RPA (VASP, free layers: 2, k points: 12, layers: 4) run on oxygen adsorbed on +1%-strained Cu(111) with a subsurface Rh layer finished: adsorption energy ΔE_O at θ = 1/4 ML = -1.95 eV, E_ads(O) from 1/4 to 1/2 ML = -0.28 eV
the mean of r²SCAN and BEEF-vdW run on oxygen on the (0001) face of titanium with a layer of chromium just beneath the top atomic layer (remark: a layer is far from its own lattice; unreliable for Cr and the heavier lanthanides) finished: adsorption energy ΔE_O at θ = 1/4 ML = -5.89 eV, surface–subsurface layer swap energy with adsorbed O = 0.62 eV/atom
RPA (VASP, free layers: 2, layers: 4) run on oxygen adsorbed on -1%-strained Pt(111) with a subsurface Cu layer finished: adsorption energy ΔE_O at θ = 1/4 ML = -0.74 eV, E_ads(O) from 1/4 to 1/2 ML = -0.09 eV
RPA (VASP, free layers: 2, k points: 12, layers: 4) run on oxygen on Al(111) at +7.5% strain finished: adsorption energy ΔE_O at θ = 1/4 ML = -4.54 eV, E_ads(O) from 1/4 to 1/2 ML = -5.12 eV
the mean of r²SCAN and BEEF-vdW run on oxygen on Tc_ML/Ir/Re(0001) finished: adsorption energy ΔE_O at θ = 1/4 ML = -3.88 eV, change in surface work function upon adsorption of 1/4 ML = -0.03 eV, surface–subsurface layer swap energy with adsorbed O = 0.74 eV/atom
r²SCAN (VASP) run on +1%-strained palladium (111) surface with adsorbed O atoms finished: adsorption energy ΔE_O at θ = 1/4 ML = -1.55 eV, out-of-plane O vibration frequency at 1/4 monolayer = 429 1/cm
the mean of r²SCAN and BEEF-vdW run on O/Al(1 ML)/Ru(0001) finished: adsorption energy ΔE_O at θ = 1/4 ML = -4.56 eV, E_ads(O) from 1/4 to 1/2 ML = -4.49 eV, energy of adsorption of additional oxygen from 1/2 up to 1 monolayer coverage = -4.60 eV, change in surface work function upon adsorption of 1/4 ML = 0.38 eV, out-of-plane O vibration frequency at 1/4 monolayer = 477 1/cm, surface–subsurface layer swap energy with adsorbed O = 1.2 eV/atom
the mean of r²SCAN and BEEF-vdW run on +5%-strained copper (111) surface with adsorbed O atoms finished: adsorption energy ΔE_O at θ = 1/4 ML = -1.78 eV, E_ads(O) from 1/4 to 1/2 ML = -0.66 eV, energy of adsorption of additional oxygen from 1/2 up to 1 monolayer coverage = 0.76 eV, change in surface work function upon adsorption of 1/4 ML = 1 eV, surface–subsurface layer swap energy with adsorbed O = 0.00 eV/atom
BEEF-vdW (VASP, free layers: 3, k points: 12, layers: 6) run on oxygen on a monolayer of Pt on Pd(111) at +5% strain finished: adsorption energy ΔE_O at θ = 1/4 ML = -1.40 eV, change in surface work function upon adsorption of 1/4 ML = 0.11 eV
the mean of r²SCAN and BEEF-vdW run on oxygen on a monolayer of Ru on Os on Pd(111) at +4% strain finished: adsorption energy ΔE_O at θ = 1/4 ML = -3.10 eV, E_ads(O) from 1/4 to 1/2 ML = -2.41 eV, energy of adsorption of additional oxygen from 1/2 up to 1 monolayer coverage = -2.05 eV, change in surface work function upon adsorption of 1/4 ML = 0.44 eV, out-of-plane O vibration frequency at 1/4 monolayer = 428 1/cm, surface–subsurface layer swap energy with adsorbed O = 0.12 eV/atom
BEEF-vdW (Quantum ESPRESSO, free layers: 3, k points: 12, layers: 6) run on O/V(1 ML)/Mo(110) finished: adsorption energy ΔE_O at θ = 1/4 ML = -5.12 eV
PET-MAD (a learned potential) run on oxygen on the (0001) face of rhenium with a layer of copper just beneath the top atomic layer finished: adsorption energy ΔE_O at θ = 1/4 ML = -5.14 eV, E_ads(O) from 1/4 to 1/2 ML = -4.60 eV, energy of adsorption of additional oxygen from 1/2 up to 1 monolayer coverage = -4.20 eV, out-of-plane O vibration frequency at 1/4 monolayer = 522 1/cm
HSE06 (VASP, free layers: 2, layers: 4) run on -2%-strained Cu(1 ML)/Ir(111) surface with adsorbed oxygen finished: adsorption energy ΔE_O at θ = 1/4 ML = -1.36 eV, change in surface work function upon adsorption of 1/4 ML = 1.08 eV
r²SCAN (our DFT code, free layers: 2, k points: 12, layers: 4) run on O/Ni_2ML/Cu(111) (-1% strain) finished: adsorption energy ΔE_O at θ = 1/4 ML = -2.57 eV
the mean of r²SCAN and BEEF-vdW run on oxygen adsorbed on +4%-strained Ir(111) with a subsurface Os layer finished: adsorption energy ΔE_O at θ = 1/4 ML = -1.66 eV, E_ads(O) from 1/4 to 1/2 ML = -1.13 eV, energy of adsorption of additional oxygen from 1/2 up to 1 monolayer coverage = -0.49 eV, surface–subsurface layer swap energy with adsorbed O = -0.060 eV/atom
BEEF-vdW (VASP, free layers: 3, k points: 12, layers: 7) run on +2%-strained tungsten (110) surface with adsorbed O atoms finished: adsorption energy ΔE_O at θ = 1/4 ML = -4.01 eV, change in surface work function upon adsorption of 1/4 ML = 0.05 eV
r²SCAN (VASP, free layers: 3, k points: 12, layers: 6) run on O/Tc(1 ML)/Pd(111) finished: adsorption energy ΔE_O at θ = 1/4 ML = -4.04 eV, E_ads(O) from 1/4 to 1/2 ML = -3.67 eV
HSE06 (VASP, free layers: 2, k points: 12, layers: 4) run on oxygen on a monolayer of Rh on Os(0001) at +1.6% strain finished: adsorption energy ΔE_O at θ = 1/4 ML = -1.68 eV, change in surface work function upon adsorption of 1/4 ML = 1.25 eV
BEEF-vdW (VASP, free layers: 2, k points: 12, layers: 4) run on oxygen on a monolayer of Ru on Rh on Ru(0001) at -2% strain finished: adsorption energy ΔE_O at θ = 1/4 ML = -2.66 eV
BEEF-vdW (VASP, free layers: 2, k points: 12, layers: 4) run on oxygen on the (111) face of platinum finished: adsorption energy ΔE_O at θ = 1/4 ML = -0.94 eV, change in surface work function upon adsorption of 1/4 ML = 0.16 eV
r²SCAN (VASP, four layers) run on O/Tc(1 ML)/Pt(111) finished: adsorption energy ΔE_O at θ = 1/4 ML = -3.99 eV, E_ads(O) from 1/4 to 1/2 ML = -3.56 eV
HSE06 (our DFT code, free layers: 2, k points: 16, layers: 4) run on +1.5%-strained rhodium (111) surface with adsorbed O atoms finished: adsorption energy ΔE_O at θ = 1/4 ML = -2.07 eV, change in surface work function upon adsorption of 1/4 ML = 0.85 eV
the mean of r²SCAN and BEEF-vdW run on +0.7%-strained zirconium (0001) surface with adsorbed O atoms finished: adsorption energy ΔE_O at θ = 1/4 ML = -6.07 eV, E_ads(O) from 1/4 to 1/2 ML = -5.89 eV, energy of adsorption of additional oxygen from 1/2 up to 1 monolayer coverage = -5.26 eV, change in surface work function upon adsorption of 1/4 ML = -0.17 eV, out-of-plane O vibration frequency at 1/4 monolayer = 416 1/cm, surface–subsurface layer swap energy with adsorbed O = 0.00 eV/atom
r²SCAN (VASP) run on oxygen on a monolayer of Rh on Ag(111) finished: adsorption energy ΔE_O at θ = 1/4 ML = -3.28 eV
r²SCAN (VASP, four layers) run on oxygen on the (111) face of silver finished: adsorption energy ΔE_O at θ = 1/4 ML = -0.45 eV, out-of-plane O vibration frequency at 1/4 monolayer = 394 1/cm
the mean of r²SCAN and BEEF-vdW run on O/Al(1 ML)/Ta(110) finished: adsorption energy ΔE_O at θ = 1/4 ML = -4.42 eV, out-of-plane O vibration frequency at 1/4 monolayer = 338 1/cm, surface–subsurface layer swap energy with adsorbed O = 0.45 eV/atom
RPA (VASP, free layers: 2, layers: 4) run on -2%-strained technetium (0001) surface with adsorbed O atoms finished: adsorption energy ΔE_O at θ = 1/4 ML = -3.57 eV, E_ads(O) from 1/4 to 1/2 ML = -3.31 eV
r²SCAN (our DFT code, four layers) run on -3.5%-strained Co(1 ML)/Ni(111) surface with adsorbed oxygen finished: adsorption energy ΔE_O at θ = 1/4 ML = -2.60 eV, change in surface work function upon adsorption of 1/4 ML = 0.69 eV
the mean of r²SCAN and BEEF-vdW run on O/Ir_2ML/Pt(111) (+0.6% strain) finished: adsorption energy ΔE_O at θ = 1/4 ML = -1.85 eV, change in surface work function upon adsorption of 1/4 ML = 0.07 eV, surface–subsurface layer swap energy with adsorbed O = 0.00 eV/atom
PET-MAD (a learned potential) run on O/Mo(1 ML)/Au(111) finished: adsorption energy ΔE_O at θ = 1/4 ML = -6.30 eV, E_ads(O) from 1/4 to 1/2 ML = -5.45 eV, energy of adsorption of additional oxygen from 1/2 up to 1 monolayer coverage = -4.72 eV, out-of-plane O vibration frequency at 1/4 monolayer = 503 1/cm
RPA (GPAW) run on -4.5%-strained cobalt (0001) surface with adsorbed O atoms finished: adsorption energy ΔE_O at θ = 1/4 ML = -2.73 eV, E_ads(O) from 1/4 to 1/2 ML = -0.69 eV
HSE06 (VASP, free layers: 2, layers: 4) run on oxygen on Pd_ML/Rh/Ru(0001) finished: adsorption energy ΔE_O at θ = 1/4 ML = -0.48 eV, change in surface work function upon adsorption of 1/4 ML = 1.04 eV